At the DFT-LDA level, Fe$_{2}$TeO$_{6}$ (space group No. 136) (NM calculation) shows a density of states within about 0.4 eV of the Fermi energy of 0.705 states/eV per atom.
At the r²SCAN level, Mn$_{2}$PBr (space group No. 8) (+2% strain along [100], no Poisson relaxation) shows a density of states within about 0.4 eV of the Fermi energy of 0.197 states/eV per atom and a largest atomic spin magnetic moment of 4.002 μ_B.
According to GGA-PBEsol, Y$_{2}$CuGa$_{8}$ (space group No. 123) (+1% [100] uniaxial strain) has a density of states within about 0.4 eV of the Fermi energy of 0.374 states/eV per atom.
At the GGA-PBE level, Ge$_{4}$Si$_{5}$C$_{5}$ (space group No. 8) (-3.6% strain along [100], no Poisson relaxation) shows a density of states within about 0.4 eV of the Fermi energy of 0.150 states/eV per atom.
At the GFN1-xTB (tight binding) level, Si7C6Ge (space group R3m) (at 6 GPa) shows a density of states within about 0.4 eV of the Fermi energy of 0.164 states/eV per atom.
According to GFN1-xTB (tight binding), TiPt$_{3}$S$_{6}$Se$_{2}$ (space group No. 156) (ε$_{biax}$ = +2.4% in the (0001) plane, all other strains zero) has a density of states within about 0.4 eV of the Fermi energy of 0.583 states/eV per atom, a strain energy E$_{s}$ of 8.916 meV/atom and an average in-plane stress (σ$_{xx}$ + σ$_{yy}$)/2 (tensile > 0) of 3.484 GPa.
According to GGA-PBEsol, LiMg14Hf (space group Amm2) has a density of states within about 0.4 eV of the Fermi energy of 0.494 states/eV per atom.
According to GGA-PBEsol, orthorhombic PdSi has a density of states within about 0.4 eV of the Fermi energy of 0.279 states/eV per atom.
At the GGA-PBE level, Ti$_{7}$NiSi$_{8}$ (space group No. 6) shows a density of states within about 0.4 eV of the Fermi energy of 0.576 states/eV per atom.
At the rVV10 level, Sn2S2SeTe (space group P3m1) (on the lattice of Mo2S2SeTe) (remark: doubtful) shows a density of states within about 0.4 eV of the Fermi energy of 0.492 states/eV per atom.
At the rev-vdW-DF2 level, MnVNP (space group No. 9) ((001)-plane biaxial strain: +1.6%) (remark: doubtful: the average over energy may be far from the value at the Fermi level itself, and can even change the other way) shows a density of states within about 0.4 eV of the Fermi energy of 0.806 states/eV per atom.
According to DFT-LDA, Hf$_{2}$Nb$_{2}$Mo$_{2}$C$_{5}$ (space group No. 8) ((001)-plane biaxial strain: +1.6%) has a density of states within about 0.4 eV of the Fermi energy of 0.364 states/eV per atom.